Calculated properties

Crystal, Case, Theory, Remark, Result
amorphous InGaZnO4 with 6.9 OH per nm², "band of the bend of OH bonded to Ga and In (the lower in wavenumber of 2 such; one mode per cell) at the reacting site after the step O-H* + O-Si(SiCl3)Cl2* → (O)2Si(SiCl3)Cl* + HCl (earlier: Si2Cl6 binds at O-H and loses Cl as HCl; SiCl3 = trichlorosilyl), 1.2 nm² cell", r2SCAN+rVV10, "one small patch, and a learned potential made the glass; the product may have lower forms; less sure, as it couples to atoms that were held", share of the named motion in the band 51 %
the reaction BH2OC(CH3)(CHC(CH3)(O))* → BHOC(CH3)(CHC(CH3)(O))* + H* on Ir(100), -, r2SCAN+rVV10//rev-vdW-DF2, "the same calculation in rev-vdW-DF2 missed its lab check; a bond is so stretched that an adsorbate may be little more than its pieces; a lower, chelated state may have been missed; no saddle was found on the path", energy of the proposed path's top above the adsorbed reactant 0.00 eV